PBEsol+DMFT run on TaIrRhZn in I-4m2 finished: largest lasting magnetic moment of any d shell in the paramagnetic regime = 0.044 Bohr magnetons, largest instantaneous d-electron local moment = 1.187 Bohr magnetons
r2SCAN run on BaPdSn3, (100) film, about 10 Å thick, with Au for the outermost Pd finished: computed band gap = 0.00 eV
BEEF-vdW run on La3PSe2 in C2/m, neutral P interstitial, 36-atom cell, from the pure elements (remark: doubtful: it includes the strain energy of another functional's geometry) finished: formation energy E_f = 1.64 eV
PBEsol run on Ra₂ScPtO₆ in Fm3̄m, neutral O self-interstitial, 40-atom supercell finished: D(E) averaged from about 0.4 eV below to about 0.4 eV above EF = 0.460 states/eV per atom
r2SCAN run on In₂TeMoO₈ in Cmmm, (010) face, thickness t = 6.9 Å finished: mean distance to the closest neighbouring atom = 1.947 Å, height difference between the highest and lowest nuclei in the film = 6.710 Å, minimum nearest-neighbour distance = 1.726 Å
sX-LDA run on InSbTe₂ in R3m, (112̄0) face, thickness t = 10.7 Å finished: conduction band minimum below the vacuum level = 4.23 eV
HSE06 run on CdHgS2 in P3m1 finished: computed band gap = 1.14 eV
PBEsol+DMFT run on Pd₅Se in C2/m, (100) face, thickness t = 3.8 Å finished: computed band gap = 0.00 eV
r2SCAN run on Rb₃K₂CuAs₂ in R3̄m finished: enthalpy of formation = -0.45 eV atom⁻¹
PBEsol run on Cu₂AlFeS₄ in I4̄ finished: D(E) averaged from about 0.4 eV below to about 0.4 eV above EF = 0.478 states/eV per atom, DOS spin polarization near EF = -18.09 %, largest local magnetic moment (spin contribution) = 3.136 Bohr magnetons
PBEsol run on La₅Ga₂Sn in I4/mcm, neutral Ga-on-La antisite defect (6-fold site), relative to the pure elements, supercell of 32 atoms finished: formation energy E_f = 0.00 eV
r2SCAN run on VWSn in I4/mmm finished: C33 = 199.1 GPa, C44 = 64.45 GPa, Poisson's ratio νH in the Hill approximation = 0.337, vL (polycrystal) = 4.583 km s⁻¹, isotropic aggregate VS = 2.275 km s⁻¹, ΘD (elastic) = 290.4 K
HISS run on Sc₂Ni₂Zn, thin (010)-oriented layer, film thickness ~8 Å, plane indexed on the ordered lattice, Co replacing the outermost Ni atoms finished: work function φ = 3.59 eV
BEEF-vdW run on Cu₂HgGeS₃Te in Cm, (010) face, thickness t = 7.9 Å finished: valence band maximum below the vacuum level = 5.73 eV
r²SCAN+rVV10 run on B2 CoFe in Pm3̄m, Cu-for-Fe substitution, 1/16 substitution finished: D(E) averaged from about 0.4 eV below to about 0.4 eV above EF = 0.332 states/eV per atom, DOS spin polarization near EF = -16.20 %, net spin magnetization integrated over the cell = 72.19 Bohr magnetons, largest local magnetic moment (spin contribution) = 3.059 Bohr magnetons
HSE12s run on Ca₂CuSb in I4/mmm (remark: doubtful: the gap is so narrow that the bands may be crossed or inverted) finished: computed band gap = 0.07 eV